Calculated properties

Q: What does r²SCAN molecular dynamics give for one impact of a neutral 5 eV Cl atom on bare TiN(100) slab (incident along the normal, aimed at a point 0.1 Å from the highest Ti atom, on a line that passes 0.10 Å from Ti 0.2 Å below the top and 0.10 Å from N 2.2 Å below the top, slab at 0 K) (remark: the total energy wasn't well conserved; one trajectory, not a mean)?
A: The greatest recoil energy of any of the slab's Ti atoms is 4.60 eV and the greatest recoil energy of any of the slab's N atoms is 1.14 eV.